DFT results

## NaLiMnI4 (I-4, no. 82)
DFT-HSE06 results
hole mass (harmonic mean over directions): 1.102 m_e
shear modulus (Hill average): 2.54 GPa
Young's modulus (Hill average): 6.77 GPa
elastic constant C11: 9.06 GPa
elastic constant C12: 4.54 GPa
elastic constant C13: 6.01 GPa

## Sr2PdGa10(101) (I4/mmm, no. 139), 12.9 Å thick layer
DFT-PBEsol results
surface energy: 0.93 J/m2

## ordered W0.875Mo0.125 (R-3m, no. 166)
AM05 results
density of states within about 0.4 eV of the Fermi level: 0.554 states/eV per atom

## Ba3SnN (P63/mmc, no. 194), neutral barium vacancy, 30-atom simulation cell, with respect to the elemental phases
PET-OMat-S (machine-learned potential) results
formation energy: 2.39 eV

## ordered Ge1.5Si1.5C (Pm, no. 6)
optPBE-vdW results
remark: doubtful: it includes the strain energy of another functional's geometry
formation energy: 0.50 eV/atom

## YCoAl5 (P4/mmm, no. 123), germanium-for-aluminum substitution (12-fold site), 1 out of 20
DFT-r2SCAN results
lattice constant a: 4.173 Å
lattice constant c: 6.852 Å
mean distance from the doped site to its 12 nearest neighbours: 3.004 Å
change in volume per atom: -0.088 %

## ScAlGe (I4/mmm), (001) surface, 13.7 Å film
DFT-r2SCAN results
surface energy: 0.95 J/m2

## MgTiZn2 (P4/mmm, no. 123), neutral magnesium vacancy, supercell of 32 atoms
DFT-HSE06 results
density of states within about 0.4 eV of the Fermi level: 0.401 states/eV per atom

## CrV2MoN4 (P3m1)
DFT (LDA) results
remark: doubtful: it includes the strain energy of another functional's geometry
formation energy: -1.27 eV/atom

## MgO2 (Pa-3, no. 205), indium-for-magnesium substitution, 6.25% In doping
MS1 results
net spin moment of the cell: 1 μB
largest spin moment on one atom: 0.422 μB

## BaCaZn2Sn2 (Imm2, no. 44)
DFT-PBEsol results
density: 5.488 g/cm³
mean distance to the nearest neighbour: 2.900 Å
lattice constant a: 4.611 Å
lattice constant b: 18.00 Å
lattice constant c: 7.954 Å
mean distance from Ba to its 12 nearest neighbours: 3.493 Å

## Ag2GaBO4 (I-4, no. 82)
BLYP results
volume: 12.1 Å³/atom

## Cs2MoO2S2(001) (C2/c, no. 15), 13.1 Å thick layer
DFT-r2SCAN results
electron affinity: 3.07 eV

## CrAlSe3 (P21/m), sheet, 2 layers
r2SCAN+rVV10 results
hole mass (harmonic mean over directions): 0.648 m_e
largest spin moment on one atom: 3.046 μB

## GdRhSi (Pnma)
optPBE-vdW results
remark: doubtful: it includes the strain energy of another functional's geometry
formation energy: -0.96 eV/atom

## CdHg2Zn2Te5(010) (R3m, no. 160), 6.7 Å thick layer
DFT-HSE06 results
ionization potential: 5.58 eV

## LiLaAg2P2, (10-10) film, about 15 Å thick (on the ordered crystal's own axes), with Cu for the outermost Ag
DFT-HSE06 results
calculated smallest direct gap: 0.875 eV

## Sc2Se(100) (Pnma, no. 62), 3.6 Å thick layer
DFT (LDA) results
work function: 3.69 eV

## high-pressure delta-V2O5, lead-for-vanadium substitution, 1 out of 8
DFT-HSE06 results
remark: doubtful: it includes the strain energy of another functional's geometry
substitution energy: 8.30 eV

## Ti2InN (R3m, no. 160)
PET-MAD-S 1.6 (machine-learned potential) results
formation energy: -1.23 eV/atom

## Ga3PAs2 (Pm, no. 6), neutral gallium-on-arsenic antisite defect (site 2 of 4), supercell of 24 atoms
DFT-r2SCAN results
mean outward shift of the defect site's first shell of neighbours: 0.012 Å
largest shift of a host atom: 0.048 Å

## Ba2AgSbO6(100) (I4/m, no. 87), 5.6 Å thick layer
DFT-PBEsol results
calculated band gap: 0.19 eV

## L21 NbCo2Al, copper-for-cobalt substitution, 12.5% Cu doping
r2SCAN+rVV10 results
density of states within about 0.4 eV of the Fermi level: 0.292 states/eV per atom
spin polarisation near the Fermi level: 17.45 %
net spin moment of the cell: 7.606 μB
largest spin moment on one atom: 1.328 μB

## Pd3In2Sb, slab cut parallel to the (110) plane, ~12 Å thick, indexed on the ordered crystal's axes, outermost In replaced by Cd
DFT-PBEsol results
work function: 4.54 eV